an extra Nb atom in amorphous TaC, relaxed from the largest voids, mean over sites | PBEsol on r2SCAN geometries (remark: the same calculation in r2SCAN missed its lab check; a learned potential made the glass; the glass settled further at some sites; other atoms move most in some hops; single hops understate the barrier to diffusion) | barrier of the easiest single hop: 2.26 eV
Na+Sc co-substituted rocksalt ZnO (cation-site fractions: 8.33% Na, 8.33% Sc), stress-free, one quasi-random Zn40Na4Sc4O48 cell | r2SCAN+rVV10 | mean Bader charge of Zn: 1.33 e | mean Bader charge of Sc: 2.07 e | mean Bader charge of Na: 0.85 e | mean Bader charge of O: -1.35 e
an extra Ga atom in amorphous SiOₓ with x = 1.75, charge +1, Fermi level at mid-gap, mean over cells' lowest sites | PBEsol on r2SCAN geometries (remark: not checked against measurements; the glass is a bond-switching model) | solution energy (against bulk Ga): 1.67 eV | solution energy (against a free Ga atom): -1.39 eV
monoclinic hafnium(IV) oxide (P2₁/c, No. 14), (W_Hf + V_O) complex, charge 0, spin 1, on the O site with 4 Hf at a mean 2.20 Å, about C1 symmetry, nucleus: Hf with 6 O at 2.06 to 2.19 Å, 3.32 Å from the atom with the most spin | HSE (remark: hardly checked against measurements for such a metal; the isotropic part lacks core polarization) | principal ¹⁷⁷Hf hyperfine value (smallest in size): -15.3 MHz | principal ¹⁷⁷Hf hyperfine value (middle in size): -15.6 MHz | principal ¹⁷⁷Hf hyperfine value (largest in size): -18.3 MHz